| formula | case | method | remark | result |
|---|---|---|---|---|
| interstitial H in amorphous In-W oxide (In:W = 5:1) | mean over sites, Fermi level at the conduction band minimum, against ½H2 | r2SCAN | a learned potential made the glass; not checked against measurements; single trapped electrons weren't searched, and may be lower in hybrids | E$_f$ (q = +1) -0.73 eV; E$_f$ (q = -1) 0.33 eV; formation energy E$_{form}$ at net charge -1, using only hydride-type structures at net charge -1 1.02 eV |
| SiH$_2$CH$_3$/NiSi(111) adsorption system (Ni/Si-terminated, precovered with 2.6 Si atoms nm⁻²) | surface cell area 1.16 nm² | optB88-vdW//rev-vdW-DF2 | the same calculation in rev-vdW-DF2 missed its lab check on clean surfaces | formation energy w.r.t. CH$_4$(g) + SiH$_4$(g) + H$_2$(g) -0.51 eV; change in adsorption energy relative to the clean surface (positive = weaker binding) 0.24 eV |
| Sn on In's site near the interface of amorphous HfO2 on amorphous In3GaZn2O8 | 2.4 Å into the amorphous In3GaZn2O8 from interface 2, at a site bonded to 6 O, Fermi level at the VBM of amorphous In3GaZn2O8, against grey Sn and tetragonal In | HSE06 | one site in one model; a hybrid's energy for a metal is a doubtful reference; not checked against measurements | E$_f$ (q = +1) -2.52 eV |
| F on O's site in amorphous In-Ga-Zn oxide (In:Ga:Zn = 1:4:1) | at an O site originally bonded to Ga at 1.81 Å, Ga at 1.93 Å, Ga at 1.94 Å, Fermi level at the conduction band minimum, against ½F2 and ½O2 | r2SCAN | a learned potential made the glass; not checked against measurements; one site in one model | E$_f$ (q = +1) -0.53 eV |